| crystal | symmetry | system | theory | remark | result | measured |
|---|---|---|---|---|---|---|
| 3C-SiC | - | Ta_i defect | DD-RSH-CAM | a lower state may be missing; spin-orbit coupling matters here, and is left out; less sure for a partly filled d or f shell; this method missed its lab check | transition level above valence band (+3/+2) 1.17 eV; transition level below conduction band (+3/+2) 1.27 eV; transition level above valence band (+2/+1) 1.70 eV; transition level below conduction band (+2/+1) 0.74 eV; transition level above valence band (+1/0) 2.10 eV; transition level below conduction band (+1/0) 0.34 eV | - |
| reaction H2* → 2 H* on Ru(0001) precovered with 1.3 cymene per nm² | - | 1.59 nm² cell, cymene: p-cymene | optB88-vdW//rev-vdW-DF2 | not checked against measurements; an adsorbed state may be short-lived | reaction energy (each species adsorbed separately) -0.79 eV | - |
| amorphous SiO2 with 4.1 OH/nm² | - | reaction O-[C4H12NSi]* + WF6 → O-WF5* + [C4H12NSi]F at a full inhibitor layer of bis(dimethylamino)dimethylsilane (bound by SiMe2(NMe2)2 + H* → SiC4H12N* + C2H7N; 2.1 per nm²), surface cell area 1.45 nm² | rev-vdW-DF2//r2SCAN+rVV10 | not checked against measurements; one patch of a glass that a learned potential made; the slab has a lower form | transition-state energy (relative to the separated reactants) 1.30 eV; activation barrier (from the adsorbed state) 1.66 eV; reaction energy (from the separated reactants to the adsorbed products) -0.05 eV; reaction energy (from the separated reactants to the separated products) -0.32 eV | - |
| SiCl4 over hydroxylated h-La2O3(0001) (hexagonal, 10.0 OH per nm²) | - | molecular adsorbate, areal density 0.83 nm⁻² | r2SCAN+rVV10 | one of several forms of this termination; the surface is metastable, as it has a lower form; at best metastable, as a reacted form is lower in r2SCAN+rVV10; a bond of the surface opens | shortest bond from adsorbate Cl to surface La 3.14 Å; shortest bond from adsorbate Si to surface O 1.60 Å; shortest hydrogen bond (O-H···Cl, from the surface's H to the acceptor) 2.10 Å; largest change in Si-Cl bond length on adsorption 0.335 Å | - |
| formation of Mo(NH2)2Cl4 from MoCl4 and N2H4 by gas-phase oxidative addition | - | - | r2SCAN-D4 on a saddle from the learned potential OrbMol-v2 | not checked against measurements; DFT didn't confirm this saddle | transition-state electronic energy relative to the separated reactants (singlet path, step 2 of 2) 23.6 kJ/mol | - |
| Mo | Im-3m | Zn on Mo's site at the ⟨100⟩ edge dislocation, Burgers vector ⟨100⟩, line along ⟨011⟩, glide plane (011), one defect per 8.9 Å of line | PBEsol | the same calculation in r2SCAN missed its lab check in other metals | binding energy to the dislocation (positive if they attract) 1.22 eV | - |
| InGaZnO4 | P2/m | V_Zn-Sn_In associate, Ga and Zn ordered in rows, charge 0, spin 1/2, on the In site with 6 O at a mean 2.19 Å, about C1 symmetry, nucleus: In with 6 O at 2.13 to 2.24 Å, 3.3 Å from the atom with the most spin | HSE06 | this charge is never the stable one; the isotropic part lacks core polarization | principal ¹¹⁵In hyperfine value (smallest in size) -6.31 MHz; principal ¹¹⁵In hyperfine value (middle in size) -6.60 MHz; principal ¹¹⁵In hyperfine value (largest in size) -6.77 MHz | - |
| Cl⁻ formation from gaseous SnH2Cl2 by electron-induced ion-pair dissociation, leaving SnH2Cl⁺ | - | - | r2SCAN-D4//ωB97X-D3(BJ) | not checked against measurements | thermochemical threshold energy at 0 K 8.21 eV | - |
| gaseous Ti(MeCp)Cl3 | - | name: trichloro(methylcyclopentadienyl)titanium | ωB97X-D3(BJ) | - | shortest Ti-C distance (center to ligand) 2.317 Å; longest Ti-C distance (center to ligand) 2.327 Å; Ti-Cl distance (center to ligand) 2.210 Å; smallest Cl-Ti-Cl angle 103 degrees; largest Cl-Ti-Cl angle 104 degrees; Cl-Ti-MeCp angle 115 degrees | - |
| the reaction CH3C(CH)N* → CH2C(CH)N* + H* on Si-terminated CoSi2(111) | - | - | RPBE//rev-vdW-DF2 | not checked against measurements | reaction energy (each species adsorbed separately) 0.53 eV | - |
| CH2NH adsorbed on Si-terminated IrSi(011) (axes b < a < c) | - | - | rev-vdW-DF2 | this method missed its lab check on binding energies | harmonic free energy of adsorption at 10 Pa (200 °C) -0.31 eV; harmonic free energy of adsorption at 10 Pa (300 °C) -0.03 eV; harmonic free energy of adsorption at 10 Pa (400 °C) 0.24 eV | - |
| clean monoclinic ZrO2(-111) surface | - | C atom (in C5HF6O2; bonded to O and 2 C; one of 2 alike) of reacted hexafluoroacetylacetone (enol) (split into C5HF6O2 (on Zr) and H (on O)), areal coverage of 0.75 per square nanometer | PBEsol ΔSCF on r2SCAN+rVV10 geometries | not checked against measurements; other products may be lower; less sure, as electrons probably drifted into a level that the hole pulls down | core-level C 1s binding-energy shift (relative to C bonded to O and 2 C in gaseous Hhfac, 1.31, 1.36 and 1.52 Å from its heavy neighbours) -1.47 eV | - |
| the aqueous cleavage of the Si-N bond of Si(NH2)2-NH in the ring Si(NH2)2NH(SiH2NH) (a cluster model of silicon nitride) by acid hydrolysis with H3O⁺ | - | 3 further explicit waters, etchant at 1 mol/L, associative path | DLPNO-CCSD(T)/CBS//B3LYP-D4 plus ωB97M-V/SMD solvation | this method missed its lab check | Gibbs energy of the reactant complex relative to the separated reactants (25 °C) -9.7 kJ/mol; Gibbs energy of the first transition state relative to the separated reactants (Si-O forms, 25 °C) 5.5 kJ/mol; Gibbs energy of the first intermediate relative to the separated reactants (adduct, 25 °C) -5.0 kJ/mol; Gibbs energy of the second intermediate relative to the separated reactants (adduct, 25 °C) -0.9 kJ/mol; Gibbs energy of the third intermediate relative to the separated reactants (adduct, 25 °C) -63.8 kJ/mol; Gibbs energy of the fourth transition state relative to the separated reactants (2 H transfers, 25 °C) -37.6 kJ/mol | - |
| gaseous GaMe(dmae) | - | name: (2-dimethylaminoethoxo)(methyl)gallium | ωB97M-V without VV10//ωB97X-D3(BJ) | - | dipole moment 4.90 D | - |
| reaction TaNI* → TaN* + I* on N-terminated ε-TaN(10-11) | - | - | rev-vdW-DF2 | this method missed its lab check | activation barrier from the adsorbed reactant 0.24 eV | - |
| TiC(100) surface | Fm-3m | 17.3 Å thick slab, relaxed (1×1) surface cell, cleaved between planes 2.16 Å apart, both surfaces terminated by Ti and C, C atom 2.18 Å below the topmost atom | r2SCAN | - | outward displacement from the bulk site 0.01 Å; lateral displacement from the bulk site 0.00 Å; Bader charge -1.80 e; shortest C-Ti distance 2.075 Å | - |
| amorphous Al2O3 with 7.2 OH/nm² | - | reaction [CH3O3S]* + MoCl5 → Cl* + [CH3O3S]MoCl4 at a full inhibitor layer of methanesulfonic acid (bound by MeSO3H + OH* → CH3SO3* + H2O; 3.6 per nm²), surface cell area 1.11 nm² | HSE06-D3(BJ)//r2SCAN+rVV10 | not checked against measurements; in the adsorbed product the ligand only bridges to the surface; one patch of a glass that a learned potential made; the slab has a lower form | reaction energy (from the separated reactants to the adsorbed products) -0.79 eV | - |
| He–Pt pair (neutral atoms, isolated) | - | lowest-energy electronic solution found, vs. two non-interacting atoms | scalar-relativistic MP2 | not checked against measurements; lacks spin-orbit coupling, which matters here | interaction energy (0.6 Å apart) 139.3 eV; interaction energy (0.7 Å apart) 79.10 eV; interaction energy (0.8 Å apart) 45.72 eV; interaction energy (0.9 Å apart) 26.39 eV; interaction energy (1 Å apart) 14.98 eV; interaction energy (1.1 Å apart) 8.266 eV | - |
| the reaction RhF6(g) + 3 CH3CH(CH3)OH(g) → Rh(s) + 3 CH3C(CH3)O(g) + 6 HF(g) | - | - | r2SCAN+rVV10//rev-vdW-DF2 | this method missed its lab check, putting depositions too far uphill | electronic reaction energy -4.73 eV; reaction free energy with each gas at 1 bar (200 °C) -8.76 eV; reaction free energy with each gas at 1 bar (300 °C) -9.52 eV; reaction free energy with each gas at 1 bar (400 °C) -10.29 eV | - |
| gas-phase dissociative electron attachment e⁻ + Al(iPr)3 → Al(iPr)2 + iPr⁻ | - | - | ωB97M-V//ωB97X-D3(BJ) | not checked against measurements | thermochemical threshold energy at 0 K 3.39 eV | - |
| diamond cubic Si | - | Ti_Si defect, energetically preferred configuration in each charge state | r2SCAN | one charge would lose its carrier to a band | transition level above valence band (0/-1) 0.79 eV; pressure coefficient of the transition level's height above the valence band (0/-1) -2 meV/GPa; pressure coefficient of the transition level's depth below the conduction band (0/-1) -15 meV/GPa | Si (Fd-3m): defect level above the valence band = 0.26 eV (for Ti, acceptor) |
| rutile-structured TiO2 | - | (100) film strained 50% of the way to the lattice of IrO2, space group Pnn2 | HSE06 on r2SCAN+rVV10 geometries | not checked against measurements; functionals give different space groups | calculated band gap 3.50 eV | - |
| amorphous Ga-Zn oxide (Ga:Zn = 5:1) | - | O atom (bonded to 2 Ga and 1 Zn at 1.81 to 1.94 Å) (the higher in coupling of 2 such), defect-free, quenched sample 1 | r2SCAN | such values missed their lab check; a learned potential made the glass | quadrupole coupling C_Q of ¹⁷O 5.43 MHz; field-gradient asymmetry η 0.62 | - |
| gaseous GeCl2(OtBu) | - | name: (tert-butoxo)dichlorogermanium | binary-encounter-Bethe (BEB) theory on Hartree-Fock orbitals with an ωB97M-V threshold | not checked against measurements | total electron-impact ionization cross section at 70 eV 20.1 Å²; total electron-impact ionization cross section at 100 eV 19.7 Å²; total electron-impact ionization cross section at 200 eV 15.6 Å²; total electron-impact ionization cross section at 500 eV 9.16 Å²; total electron-impact ionization cross section at 1000 eV 5.54 Å² | - |
| Y2Cu2In | P4/mbm | relaxed using the r2SCAN functional | LAK + Boltzmann transport with a constant mean free path | not checked against measurements | transverse orbital magnetoresistance Δρ/ρ (averaged over three axes, with field times mean free path at 100 T nm) 2.8 %; transverse orbital magnetoresistance Δρ/ρ (averaged over three axes, with field times mean free path at 1000 T nm) 44 %; longitudinal orbital magnetoresistance Δρ/ρ (averaged over three axes, with field times mean free path at 100 T nm) 1.1 %; longitudinal orbital magnetoresistance Δρ/ρ (averaged over three axes, with field times mean free path at 1000 T nm) 15 % | - |
| interstitial H in amorphous In-Ga-Zn-O with an In:Ga:Zn atomic ratio of 2:2:1 | - | structure 3, 168 atoms per cell | HSE06 | a learned potential made the glass; not checked against measurements; the RPA puts such levels lower in energy | transition level below conduction band (+1/-1, between each charge's most stable site, counting only the hydride at -1) -0.94 eV; transition level below conduction band (+1/-1, between each charge's most stable site) -0.44 eV | - |
| O vacancy that has trapped two H in amorphous In2O3 | - | site average | HSE06 (relaxed in HSE06) | a learned potential made the glass; not checked against measurements; in r2SCAN it would probably ionise first at some sites | lowest single-hop barrier (charge 0, H moves among the metals) 0.69 eV | - |
| Ti(CH3)Cl3* + AlH3* -> Ti(CH3)Cl2* + AlH3Cl* on γ-TiAl(110) with Al termination | - | - | harmonic transition-state theory on optB88-vdW//rev-vdW-DF2 | the same calculation in rev-vdW-DF2 missed its lab check on barriers | log10 of the forward rate constant in s⁻¹ (200 °C, per site at unit coverages) 1.9; log10 of the forward rate constant in s⁻¹ (300 °C, per site at unit coverages) 3.9; log10 of the forward rate constant in s⁻¹ (400 °C, per site at unit coverages) 5.3 | - |
| polar orthorhombic (Pca21) ZrO2 with Ca on 9.38% of the cation sites and compensating vacancies on 4.69% of the O sites | - | zero stress, single Zr29Ca3O61 SQS, single domain, axis 1 ∥ long axis, axis 3 ∥ P (fluorite reference) | PBEsol | not checked against measurements; the polar phase is strongly distorted; uncertain, as one strain is very soft | piezoelectric constant d31 0.8 pm/V; piezoelectric constant d32 -2.3 pm/V; piezoelectric constant d15 1.4 pm/V; piezoelectric constant d24 13.8 pm/V | - |
| bare W(110) | - | dicarbonyl(methylcyclopentadienyl)(nitrosyl)molybdenum adsorbed on a full inhibitor layer of bis(dimethylamino)dimethylsilane (bound by SiMe2(NMe2)2 → SiC4H12N* + C2H6N*; 1.3 per nm²), 1.48 nm² cell | rev-vdW-DF2//r2SCAN+rVV10 | not checked against measurements | molecular adsorption energy (negative if bound) -0.22 eV | - |
| monoclinic HfO2 | P21/c | Cu on Hf's site, charge -2, spin 1/2, about C1 symmetry | r2SCAN on HSE06 geometries | - | net spin on all the Cu atoms 0.67 electrons; net spin on all the Hf atoms 0.01 electrons; net spin on all the O atoms 0.32 electrons | - |
| formation of Ni(SiH2Cl)Cl(CO)3 from Ni(CO)3 and SiH2Cl2 by gas-phase oxidative addition | - | - | PW6B95-D3(BJ)//ωB97X-D3(BJ) | the same calculation in ωB97M-V missed its lab check on transition metals' reaction enthalpies; a species has a lower, rearranged form; the path may end in a higher isomer of the product | reaction enthalpy at 298 K 66.9 kJ/mol | - |